First-principles data

Q: What does DFT-r2SCAN give for a neutral platinum interstitial (Ptᵢ) in Sc₆PtBi₂ in P31m (relative to the pure elements, supercell of 27 atoms)?
A: The defect formation enthalpy ΔHf is -0.85 eV.

Q: What does PET-OMAD-S (machine-learned potential) give for the neutral palladium vacancy (V_{Pd}) in SrHfPd₂ in P4/mmm (relative to the pure elements, supercell of 32 atoms)?
A: The defect formation enthalpy ΔHf is 2.06 eV.

Task: estimate the vdW-DF-C09 result for a neutral hydrogen interstitial (Hᵢ) in ScAl₅N₆ in P4̄m2 (relative to the pure elements, supercell of 48 atoms) (remark: doubtful: it includes the strain energy of another functional's geometry).
Answer: defect formation enthalpy ΔHf 1.65 eV

Task: estimate the DFT-PBEsol result for the neutral tungsten vacancy (V_{W}) in Nb₂WCrC₂ in P4mm (relative to the pure elements, supercell of 24 atoms).
Answer: defect formation enthalpy ΔHf 3.21 eV